{"compound": "native cobalt oxide, modelled as wurtzite CoO(0001) with 5.7 bridging OH/nm²", "system": "reaction HfCp(NMe2)3 → Hf(C5H5)(NMe2)2* + NMe2* (HfCp(NMe2)3 = (cyclopentadienyl)tris(dimethylamido)hafnium), 1.40 nm² slab cell, gas phase at 10 Pa", "method": "transition-state theory on r²SCAN+rVV10", "remark": "this method missed its lab check on sticking probabilities; a lower path may exist; includes a rearrangement of the surface; the product can fall back, so it assumes a further step that takes 1 s; with estimated vibrations", "log10 of the site-normalized net reaction rate in s⁻¹ at 150 °C, with competing channels neglected": 1.3, "log10 of the site-normalized net reaction rate in s⁻¹ at 250 °C, with competing channels neglected": -1.2, "log10 of the site-normalized net reaction rate in s⁻¹ at 350 °C, with competing channels neglected": -4.2, "log10 of the site-normalized net reaction rate in s⁻¹ at 450 °C, with competing channels neglected": -6.3}
{"compound": "amorphous HfO2 with 6.7 OH per nm²", "system": "reaction O-H* + Si2H6 → O-SiH2(SiH3)* + H2, 1.19 nm² cell, gas at 10 Pa", "method": "transition-state theory on optB88-vdW//r²SCAN+rVV10", "remark": "r2SCAN+rVV10 missed its lab check on sticking probabilities; one patch of a glass that a learned potential made", "log10 of the site-normalized net reaction rate in s⁻¹ at 150 °C, with competing channels neglected": -1.7, "log10 of the site-normalized net reaction rate in s⁻¹ at 250 °C, with competing channels neglected": -1.4, "log10 of the site-normalized net reaction rate in s⁻¹ at 350 °C, with competing channels neglected": -1.2, "log10 of the site-normalized net reaction rate in s⁻¹ at 450 °C, with competing channels neglected": -1.1}
{"compound": "Si0.5Ge0.5(100):OH,H with OH on Si and H on Ge in each dimer, alternating sides along the row", "system": "reaction O-H* + MoO2Cl2 → O-MoO2Cl* + HCl at a full inhibitor layer of (dimethylamino)trimethylsilane (bound by SiMe3(NMe2) + H* → SiC3H9* + C2H7N; 3.3 per nm²), less one molecule per cell,, 1.22 nm² slab cell, gas phase at 10 Pa", "method": "transition-state theory on HSE06-D3(BJ)//r²SCAN+rVV10", "remark": "not checked against measurements; one random arrangement of the alloy; with estimated vibrations", "log10 of the site-normalized net reaction rate in s⁻¹ at 250 °C, with competing channels neglected": 1.5, "log10 of the site-normalized net reaction rate in s⁻¹ at 400 °C, with competing channels neglected": 1.0, "log10 of the site-normalized net reaction rate in s⁻¹ at 550 °C, with competing channels neglected": 0.7}
{"compound": "bare W(110) surface", "system": "reaction Hf(OiPr)4 → Hf(OiPr)3* + OiPr* (Hf(OiPr)4 = tetraisopropoxohafnium) at a full inhibitor layer of aniline (bound by aniline → C6H6N* + ½ H2; 2.7 per nm²), less one molecule per cell,, 1.48 nm² slab cell, gas phase at 10 Pa", "method": "transition-state theory on optB88-vdW//r²SCAN+rVV10", "remark": "not checked against measurements; a lower path may exist; an unconfirmed saddle; the product can fall back, so it assumes a further step that takes 1 s; with estimated vibrations", "log10 of the site-normalized net reaction rate in s⁻¹ at 150 °C, with competing channels neglected": -3.4, "log10 of the site-normalized net reaction rate in s⁻¹ at 250 °C, with competing channels neglected": -6.4, "log10 of the site-normalized net reaction rate in s⁻¹ at 350 °C, with competing channels neglected": -8.3}
{"compound": "Cu2O(100) with 5.6 bridging OH per nm² (a model of copper's native oxide)", "system": "reaction [C5H7O2]* + HfCl4 → Cl* + [C5H7O2]HfCl3* at a full inhibitor layer of acetylacetone (enol) (bound by Hacac + OH* → C5H7O2* + H2O; 2.8 per nm²), less one molecule per cell,, 1.43 nm² cell, gas at 10 Pa", "method": "transition-state theory on rev-vdW-DF2//r²SCAN+rVV10", "remark": "not checked against measurements; from a constrained structure, not a true saddle; in the adsorbed product the ligand only bridges to the surface; no saddle was found; the product can fall back, so it assumes a further step that takes 1 s; with estimated vibrations", "log10 of the site-normalized net reaction rate in s⁻¹ at 150 °C, with competing channels neglected": -5.5, "log10 of the site-normalized net reaction rate in s⁻¹ at 250 °C, with competing channels neglected": -4.4, "log10 of the site-normalized net reaction rate in s⁻¹ at 350 °C, with competing channels neglected": -4.2}
{"compound": "bare Cu(100) surface", "system": "reaction Ru(tmm)(CO)3 → Ru(tmm)(CO)2* + CO* (Ru(tmm)(CO)3 = tricarbonyl(trimethylenemethane)ruthenium) at a full inhibitor layer of (dimethylamino)trimethylsilane (bound by SiMe3(NMe2) → SiC5H14N* + ½ H2; 2.0 per nm²), 1.01 nm² slab cell, gas phase at 10 Pa", "method": "transition-state theory on r²SCAN+rVV10", "remark": "not checked against measurements; the product can fall back, so it assumes a further step that takes 1 s; with estimated vibrations", "log10 of the site-normalized net reaction rate in s⁻¹ at 150 °C, with competing channels neglected": -18.4, "log10 of the site-normalized net reaction rate in s⁻¹ at 250 °C, with competing channels neglected": -17.3, "log10 of the site-normalized net reaction rate in s⁻¹ at 350 °C, with competing channels neglected": -16.6}
{"compound": "amorphous Al2O3 with 7.2 OH/nm²", "system": "reaction O-H* + MoO2Cl2 → O-MoO2Cl* + HCl at a full inhibitor layer of pinacolborane (bound by HBpin + H* → BC6H12O2* + H2; 2.7 per nm²), less one molecule per cell,, 1.11 nm² slab cell, gas phase at 10 Pa", "method": "transition-state theory on HSE06-D3(BJ)//r²SCAN+rVV10", "remark": "not checked against measurements; one patch of a glass that a learned potential made; other bonds change too; the slab has a lower form; with estimated vibrations", "log10 of the site-normalized net reaction rate in s⁻¹ at 250 °C, with competing channels neglected": 3.4, "log10 of the site-normalized net reaction rate in s⁻¹ at 400 °C, with competing channels neglected": 3.5, "log10 of the site-normalized net reaction rate in s⁻¹ at 550 °C, with competing channels neglected": 2.7}
{"compound": "bare Mo(110) surface", "system": "reaction Al(iBu)3 → C12H26Al* + H* (by C-H scission; Al(iBu)3 = triisobutylaluminium) at a full inhibitor layer of butanethiol (bound by BuSH → C4H9S* + ½ H2; 5.9 per nm²), 1.54 nm² slab cell, gas phase at 10 Pa", "method": "transition-state theory on r²SCAN+rVV10", "remark": "not checked against measurements; from a constrained structure, not a true saddle; the final products' energy is unknown; the inhibitors move aside, over an unknown barrier; with estimated vibrations", "log10 of the site-normalized net reaction rate in s⁻¹ at 150 °C, with competing channels neglected": -35.7, "log10 of the site-normalized net reaction rate in s⁻¹ at 250 °C, with competing channels neglected": -29.6, "log10 of the site-normalized net reaction rate in s⁻¹ at 350 °C, with competing channels neglected": -25.4}
{"compound": "bare (100) face of TiN", "system": "reaction TiI4 → TiI3* + I* at a full inhibitor layer of butanethiol (bound by BuSH → C4H9S* + ½ H2; 5.6 per nm²), 1.78 nm² slab cell, gas phase at 10 Pa", "method": "transition-state theory on r²SCAN+rVV10", "remark": "not checked against measurements; from a constrained structure, not a true saddle; its electronic state is in doubt; the final products' energy is unknown; the inhibitors move aside, over an unknown barrier; the reference layer relaxed to a lower form; with estimated vibrations", "log10 of the site-normalized net reaction rate in s⁻¹ at 250 °C, with competing channels neglected": -30.6, "log10 of the site-normalized net reaction rate in s⁻¹ at 400 °C, with competing channels neglected": -24.1, "log10 of the site-normalized net reaction rate in s⁻¹ at 550 °C, with competing channels neglected": -19.9}
{"compound": "bare Ru(0001) surface", "system": "reaction [C2H5O]* + Ru(EtCp)(dmpd) → dmpd* + [C2H5O]Ru(EtCp) (Ru(EtCp)(dmpd) = (2,4-dimethylpentadienyl)(ethylcyclopentadienyl)ruthenium) at a full inhibitor layer of ethanol (bound by EtOH → C2H5O* + ½ H2; 5.7 per nm²), 1.57 nm² slab cell, gas phase at 10 Pa", "method": "transition-state theory on optB88-vdW//r²SCAN+rVV10", "remark": "not checked against measurements; a higher saddle may lie on the way; an inhibitor lifts off the surface, over an unknown barrier; from a constrained structure, not a true saddle; the separated products may be too high; with estimated vibrations", "log10 of the site-normalized net reaction rate in s⁻¹ at 150 °C, with competing channels neglected": -32.6, "log10 of the site-normalized net reaction rate in s⁻¹ at 250 °C, with competing channels neglected": -25.9, "log10 of the site-normalized net reaction rate in s⁻¹ at 350 °C, with competing channels neglected": -21.4}
{"compound": "amorphous InGaZnO4 with 6.9 OH per nm²", "system": "reaction O-H* + Hf(OtBu)4 → O-Hf(OtBu)3* + tBuOH (Hf(OtBu)4 = tetrakis(tert-butoxo)hafnium), 2.33 nm² cell, gas at 10 Pa", "method": "transition-state theory on ωB97M-V//r²SCAN+rVV10", "remark": "r2SCAN+rVV10 missed its lab check on sticking probabilities; includes a rearrangement of the surface; one patch of a glass that a learned potential made; the adsorbed molecule has a nearly broken bond; the slab has a lower form", "log10 of the site-normalized net reaction rate in s⁻¹ at 150 °C, with competing channels neglected": 4.1, "log10 of the site-normalized net reaction rate in s⁻¹ at 250 °C, with competing channels neglected": 4.0, "log10 of the site-normalized net reaction rate in s⁻¹ at 350 °C, with competing channels neglected": 4.0, "log10 of the site-normalized net reaction rate in s⁻¹ at 450 °C, with competing channels neglected": 4.0}
{"compound": "dried amorphous SiO2, with strained, exposed Si and 1.4 free OH per nm²", "system": "reaction O-H* + Hf(MeCp)2Me(OMe) → O-Hf(MeCp)2(OMe)* + CH4 (Hf(MeCp)2Me(OMe) = methoxo(methyl)bis(methylcyclopentadienyl)hafnium), 1.45 nm² cell, gas at 10 Pa", "method": "transition-state theory on rev-vdW-DF2//r²SCAN+rVV10", "remark": "this method missed its lab check on sticking probabilities; one patch of a glass that a learned potential made; the slab has a lower form; with estimated vibrations", "log10 of the site-normalized net reaction rate in s⁻¹ at 150 °C, with competing channels neglected": -5.9, "log10 of the site-normalized net reaction rate in s⁻¹ at 250 °C, with competing channels neglected": -4.2, "log10 of the site-normalized net reaction rate in s⁻¹ at 350 °C, with competing channels neglected": -4.3, "log10 of the site-normalized net reaction rate in s⁻¹ at 450 °C, with competing channels neglected": -4.4}